Lu2BiO2 [I4/mmm], at 8 GPa
functional: MS-PBEl
calculated bandgap: 0.00 eV
measured: Lu2BiO2 (ThCr2Si2 type, I4/mmm) at ambient pressure: band gap = 0 eV (a metal, no gap)

C₂H₇N₃O₂ [P1̄], at 4 GPa
functional: rev-vdW-DF2
calculated bandgap: 3.52 eV

SrSi2-type barium disilicide
functional: HSE03
calculated bandgap: 0.25 eV
measured: BaSi2 (phase not stated): band gap = 1.3 eV (approximate value)

Pt₂Si₃ [P6₃/mmc], +3% biaxial strain in the (10-10) plane
functional: GGA-PBEsol
calculated bandgap: 0.00 eV

Pd₃In₇ [Im3̄m], -1.2% uniaxial strain along [001]
functional: GGA-PBEsol
calculated bandgap: 0.00 eV

NpSi2 [C2/c], +2.4% uniaxial strain along [010]
functional: GGA-PBEsol
calculated bandgap: 0.00 eV

SnSeO₅ [C2/c]
functional: HSE06
calculated bandgap: 3.66 eV

Pd₃NiAu₂ [P4/mmm]
functional: PBEsol+DMFT
calculated bandgap: 0.00 eV

Cd₂SeS [Pmc2₁]
functional: HSE06
calculated bandgap: 1.81 eV

SnBr₂ (tin(II) bromide) [Pnma], +3% uniaxial strain along [001], other dimensions held
functional: DD-r2SCANH
calculated bandgap: 3.67 eV
measured: unstrained SnBr2 (Pnma): band gap = 3.4 eV

cubic CaSiO3 perovskite [Pm-3m], -1.5% uniaxial strain along [001]
functional: LDA (VWN)
calculated bandgap: 3.96 eV

WMoRuIr₅ [Pmm2]
functional: HSEsol
calculated bandgap: 0.00 eV

Hf₄S₂Se₅Te [P3m1]
functional: MS1
calculated bandgap: 0.00 eV

InCuFe₂S₄ [I4̄2m], on the lattice of InCuFe2Se4
functional: GGA-PBEsol
calculated bandgap: 0.00 eV

C₃H₁₂GaN [R3m], at 2 GPa
functional: r2SCAN+D3(BJ)
calculated bandgap: 5.92 eV

SiTe [Cmc21], +0.75% uniaxial strain along [001]
functional: SCAN0
calculated bandgap: 1.72 eV
measured: unstrained SiTe (amorphous): optical gap = 1.24 eV (mobility edge to mobility edge transition, pump-probe reflectivity)